Task: estimate the r2SCAN+rVV10 result for LaGaTe2 in P21/m.
Answer: total magnetic moment per atom 0.00 Bohr magnetons per atom

Task: estimate the r2SCAN+rVV10 result for CdAl in P-3m1.
Answer: total magnetic moment per atom 0.00 Bohr magnetons per atom

Q: What does r2SCAN+U give for Mn3V2O8 in Cmce (remark: the magnetic order is undecided)?
A: The total magnetic moment per atom is 0.38 Bohr magnetons per atom.

Q: What does r2SCAN meta-GGA give for Cs4Co2W2N7 in P-1 (remark: the magnetic order is undecided)?
A: The total magnetic moment per atom is 0.00 Bohr magnetons per atom.

Q: What does r2SCAN meta-GGA give for Ba2CeCu4O8 in Cmmm?
A: The total magnetic moment per atom is 0.00 Bohr magnetons per atom.

Task: estimate the r2SCAN+rVV10 result for CsTh2As3 in P63/mmc.
Answer: total magnetic moment per atom 0.00 Bohr magnetons per atom

Q: What does optB86b-vdW give for Sr3HgIn8I32 in C2/m?
A: The total magnetic moment per atom is 0.00 Bohr magnetons per atom.

Q: What does r2SCAN meta-GGA give for LuOF in R-3m?
A: The total magnetic moment per atom is 0.00 Bohr magnetons per atom.

Q: What does r2SCANh give for Zr3GeO7 in C2/c?
A: The total magnetic moment per atom is 0.00 Bohr magnetons per atom.

Q: What does HSE06 hybrid DFT give for Mg2NiO3 in Immm?
A: The total magnetic moment per atom is 0.00 Bohr magnetons per atom.

Q: What does r2SCAN meta-GGA give for Li2Cu2Mg2PH4Br9 in P1?
A: The total magnetic moment per atom is 0.00 Bohr magnetons per atom.

Task: estimate the r2SCAN meta-GGA result for Cr7Se12 in C2/m (remark: the magnetic order is undecided).
Answer: total magnetic moment per atom 0.75 Bohr magnetons per atom

Q: What does r2SCAN meta-GGA give for Y17Zr2N21 in P4/mmm?
A: The total magnetic moment per atom is 0.00 Bohr magnetons per atom.

Q: What does r2SCAN+rVV10 give for Co8TiSe18 in R-3m?
A: The total magnetic moment per atom is 0.00 Bohr magnetons per atom.

Q: What does r2SCAN meta-GGA give for MgCuGa2 in Pnma?
A: The total magnetic moment per atom is 0.00 Bohr magnetons per atom.

Task: estimate the r2SCAN meta-GGA result for NaScTi6N8 in Fm-3m.
Answer: total magnetic moment per atom 0.00 Bohr magnetons per atom

Q: What does r2SCAN+rVV10 give for Cu4Ga3AlTe8 in C2?
A: The total magnetic moment per atom is 0.00 Bohr magnetons per atom.

Task: estimate the r2SCAN+rVV10 result for Ba7Ga3 in P63mc.
Answer: total magnetic moment per atom 0.28 Bohr magnetons per atom

Task: estimate the DFT (PBEsol) result for W3ReGa2C in Fd-3m.
Answer: total magnetic moment per atom 0.00 Bohr magnetons per atom

Task: estimate the r2SCAN+rVV10 result for CsRbWMo2Tc3Sb3Se3 in P21/m.
Answer: total magnetic moment per atom 0.00 Bohr magnetons per atom

Task: estimate the r2SCAN meta-GGA result for Cs2KCu44Ag6 in P-3.
Answer: total magnetic moment per atom 0.00 Bohr magnetons per atom

Q: What does r2SCAN meta-GGA give for Al26O38(O2) in C2/m?
A: The total magnetic moment per atom is 0.00 Bohr magnetons per atom.

Q: What does r2SCAN meta-GGA give for Nd2Ni2In in Cmmm (remark: 4f moments left out)?
A: The total magnetic moment per atom is 0.00 Bohr magnetons per atom.

Q: What does HSE06+D3 give for Cs2MgGeSe4 in I-42m?
A: The total magnetic moment per atom is 0.00 Bohr magnetons per atom.

Task: estimate the r2SCAN+rVV10 result for CuAl4Ge4P7 in F-43m.
Answer: total magnetic moment per atom 0.00 Bohr magnetons per atom

Q: What does r2SCAN meta-GGA give for CuAuAl2O4 in P-6m2?
A: The total magnetic moment per atom is 0.00 Bohr magnetons per atom.

Task: estimate the r2SCAN+U result for K2CuV2O8 in P21212 (remark: the magnetic order is undecided).
Answer: total magnetic moment per atom 0.08 Bohr magnetons per atom

Q: What does r2SCAN meta-GGA give for NbMo3Co4Si4 in Pm (remark: the magnetic order is undecided)?
A: The total magnetic moment per atom is 0.21 Bohr magnetons per atom.

Q: What does r2SCAN+rVV10 give for Sr6Bi2Te3 in C2/m?
A: The total magnetic moment per atom is 0.00 Bohr magnetons per atom.

Q: What does r2SCAN meta-GGA give for Ta8CoPt7Ga8 in F-43m?
A: The total magnetic moment per atom is 0.00 Bohr magnetons per atom.

Q: What does r2SCAN+rVV10 give for CuTaO3 in R-3c?
A: The total magnetic moment per atom is 0.00 Bohr magnetons per atom.

Q: What does r2SCAN meta-GGA give for Rb2BiNbO6 in Amm2?
A: The total magnetic moment per atom is 0.00 Bohr magnetons per atom.